Computed values

When the 119Sn Mössbauer spectrum of monoclinic Ni4IrSn (space group C2/m) is calculated with DFT (r2SCAN), the δ(Sn) relative to CaSnO3 or SnO2 is 1.23 mm/s, the quadrupole splitting ΔEQ of Sn is -0.41 mm/s, the electric field gradient Vzz at Sn is 4.94 ×10²¹ V/m² and the tin electric field gradient (EFG) asymmetry parameter is 0.04.
We ran DFT (r2SCAN) on LaPtTl (space group P-62m) and found that its density of states at the Fermi level with spin-orbit coupling is 0.62 per eV per atom.